Computed values

Q: What does RPBE-D3//r²SCAN+rVV10 give for Me2AlCl on H-terminated Si(110) (one H per top-layer Si atom) (adsorbed without dissociation, 0.80/nm²) (remark: not checked against measurements)?
A: The adsorption energy (against half a free [AlMe2Cl]2 molecule) is 0.12 eV.

Task: estimate the rev-vdW-DF2 result for AlMe3 adsorbed on Cu(100), with half a layer of Cl in fourfold hollows (c(2×2)) (adsorbed without dissociation, 0.99/nm²) (remark: not checked against measurements).
Answer: adsorption energy (against half a free Al2Me6 molecule) -0.02 eV

Q: What does rev-vdW-DF2//r²SCAN+rVV10 give for AlMe2Cl adsorbed on a free monolayer of MoS2, with one top S in 16 missing (adsorbed without dissociation, 0.72/nm²) (remark: not checked against measurements)?
A: The adsorption energy (against half a free [AlMe2Cl]2 molecule) is -0.01 eV.

Q: What does r²SCAN+rVV10 give for BH3 on clean C54-TiSi2(001) (adsorbed without dissociation, 0.64/nm²) (remark: not checked against measurements; the thin slab distorts; the surface is metastable, as it has a lower form; a bond of the surface opens)?
A: The adsorption energy (against half a free B2H6 molecule) is -1.21 eV.

Task: estimate the RPBE-D3(0) on r²SCAN+rVV10 geometries result for a single helium atom on a suspended single-layer 1H-MoS2 membrane with one sulfur atom missing from its upper side (remark: r2SCAN+rVV10 missed its lab check on the few such cases measured).
Answer: adsorption energy (in its physisorption well on the upper side, negative if bound) -0.031 eV

Q: What does RPBE-D3//r²SCAN+rVV10 give for AlCl3 adsorbed on GaN(0001), F-terminated at θ = 3/4 with respect to top Ga (adsorbed without dissociation, 0.95/nm²) (remark: not checked against measurements; partly dissociated, with a bond stretched by over 18%; the slab has an unscreened polarization field; at best metastable, as a reacted form is lower in r2SCAN+rVV10; a bond of the surface opens)?
A: The adsorption energy (against half a free Al2Cl6 molecule) is -2.23 eV.

Task: estimate the RPBE on rescaled rev-vdW-DF2 geometries result for atomic boron adsorbed on the Al–Ni-terminated (110) surface of NiAl (1.4 B/nm², most stable site) (remark: the same calculation in rev-vdW-DF2 missed its lab check on pure metals).
Answer: adsorption energy (B taken from gaseous BH3 minus 3/2 H2, negative if exothermic) -0.13 eV

Q: What does RPBE-D3//r²SCAN+rVV10 give for AlMe3 adsorbed on hydroxylated wurtzite ZnO(0001), with 5.6 bridging OH per nm² (adsorbed without dissociation, 0.92/nm²) (remark: not checked against measurements; partly dissociated, with a bond stretched by over 18%; the slab has an unscreened polarization field; at best metastable, as a reacted form is lower in r2SCAN+rVV10; a bond of the surface opens)?
A: The adsorption energy (against half a free Al2Me6 molecule) is -1.95 eV.

Q: What does HSE06-D3//r²SCAN+rVV10 give for AlMe2Cl adsorbed on amorphous HfO2 with 6.7 F per nm² (coverage 0.84 per nm², intact) (remark: not checked against measurements; one small patch, and a learned potential made the glass; the surface is metastable, as it has a lower form)?
A: The adsorption energy (against half a free [AlMe2Cl]2 molecule) is -1.45 eV.

Task: estimate the r²SCAN+rVV10 result for AlCl3 at the mono-H-terminated Ge(111) surface, one H per topmost Ge (adsorbed without dissociation, 0.80/nm²) (remark: not checked against measurements).
Answer: adsorption energy (against half a free Al2Cl6 molecule) -0.01 eV

Q: What does HSE06-D3//r²SCAN+rVV10 give for AlMe3 adsorbed on α-cristobalite SiO2(101) with 4.9 Si-H per nm² (adsorbed without dissociation, 0.61/nm²) (remark: not checked against measurements)?
A: The adsorption energy (against half a free Al2Me6 molecule) is -0.11 eV.

Q: What does RPBE-D3//r²SCAN+rVV10 give for BH3 adsorbed on hydroxylated monoclinic ZrO2(-111), with 4.5 bridging OH per nm² (coverage 0.75 per nm², intact) (remark: not checked against measurements; a bond of the surface opens)?
A: The adsorption energy (against half a free B2H6 molecule) is -0.85 eV.

Q: What does RPBE-D3//r²SCAN+rVV10 give for AlMe3 adsorbed on amorphous Al2O3 with 7.2 OH per nm² (adsorbed without dissociation, 0.90/nm²) (remark: not checked against measurements; one small patch, and a learned potential made the glass; the surface is metastable, as it has a lower form; at best metastable, as a reacted form is lower in r2SCAN+rVV10; a bond of the surface opens)?
A: The adsorption energy (against half a free Al2Me6 molecule) is -1.18 eV.

Q: What does ωB97M-V//r²SCAN+rVV10 give for the reaction GaH(g) → GaH* (adsorption of a growth species) on H-covered AlN(0001)-2×2 with N adatoms (1.00 nm² cell) (remark: not checked against measurements; a bond of the slab itself opens)?
A: The adsorption energy (negative if bound) is -1.86 eV.

Task: estimate the RPBE-D3(0) on r²SCAN+rVV10 geometries result for CH4/porous graphene (one molecule, free-standing sheet, fused two-ring C10 unit removed, 8 rim atoms with one H each) (remark: r2SCAN+rVV10 missed its lab check on the few such cases measured).
Answer: adsorption energy (in its physisorption well, negative if bound) -0.174 eV

Q: What does rev-vdW-DF2 on r²SCAN+rVV10 geometries give for one Ar atom on free-standing monolayer h-BN with a ten-atom hole (two fused rings) whose 8 rim atoms each carry one H (the relaxed defect's two sides differ, and one is called the upper) (remark: r2SCAN+rVV10 missed its lab check on the few such cases measured)?
A: The adsorption energy (in its physisorption well on the upper side, negative if bound) is -0.093 eV.